DFT results

Crystal	Symmetry	Method	Density of states within about 0.2 eV of the Fermi level [states/eV per atom]
In3Au2Co2Sb3	P3m1	HSEsol	0.353